DFT results

Q: What does r2SCAN meta-GGA give for Y₃Mg₃Rh₂Cu (space group P6̄2m)?
A: The average Bader volume of Y is 16.9 Å^3, the average Bader volume of Mg is 8.0 Å^3, the average Bader volume of Rh is 36.9 Å^3 and the average Bader volume of Cu is 37.8 Å^3.

Task: estimate the r2SCAN meta-GGA result for Ba₃BiZr₂O₉ (space group P3̄m1).
Answer: bulk modulus divided by modulus of rigidity 1.73, compressional wave velocity 6.17 km/s, transverse sound velocity 3.53 km/s, average acoustic velocity 3.92 km/s, T_Debye 468 K and lower limit of lattice thermal conductivity 1.2 W/mK

Task: estimate the r2SCAN meta-GGA result for Li₂P₂Se₆ (space group C2/m).
Answer: energy above hull (E_hull) 31 meV per atom, cohesive energy Ec 3.02 eV/atom and theoretical density 3.77 g/cm3

Task: estimate the r2SCAN+rVV10 result for C₁₇H₁₇NO (space group P2₁).
Answer: EFG Vzz (O) -13.5 ×10²¹ V/m², EFG asymmetry (O) 0.58, unsigned quadrupole coupling constant (QCC) of O 8.33 MHz, highest nuclear quadrupole resonance frequency of oxygen 2.36 MHz, EFG Vzz (N) -7.12 ×10²¹ V/m² and EFG asymmetry (N) 0.42